DFT results

| crystal | case | method | remark | result |
|---|---|---|---|---|
| AlN(0001), with NH2 on three in four of the top Al atoms and NH3 on the rest, after adsorbing 1.0 HF per nm² | 1.00 nm² cell | r²SCAN+rVV10 | from a provisional projection; the polar slab has an unscreened field | mean F-Al ICOHP for added F bonded to 1 Al -6.98 eV; mean BO(F–Al) by ICOBI, added F bonded to 1 Al 0.52 |
| fluorinated α-Al2O3(0001) (15.3 bridging F nm⁻²) after exchange of 4.4 O nm⁻² for 2 F apiece | 1.37 nm² supercell | r²SCAN+rVV10 | a rebuilt layer, which a real surface needn't reach; from a provisional projection | mean F-Al ICOHP for added F bonded to 2 Al -5.12 eV; mean BO(F–Al) by ICOBI, added F bonded to 2 Al 0.37 |
| initially bare RuAl(110), after adsorbing 4.0 F per nm² | 1.00 nm² cell | r²SCAN+rVV10 | a rebuilt layer, which a real surface needn't reach; from a provisional projection; r2SCAN+rVV10's magnetism here may be an artefact | average per-bond F–Al ICOHP of introduced fluorine (coordinated by 2 Al, at least one exceeding its height by more than 0.6 Å) -4.74 eV; mean ICOBI per F–Al bond for added F coordinated to 2 Al and lying more than 0.6 Å below at least one of them 0.36 |
| Al(111) slab, initially bare, with F surface coverage of 1.2 atoms per square nanometre | 0.83 nm² supercell | r²SCAN+rVV10 | from a provisional projection | mean F-Al ICOHP for added F bonded to 1 Al -6.81 eV; mean BO(F–Al) by ICOBI, added F bonded to 1 Al 0.56 |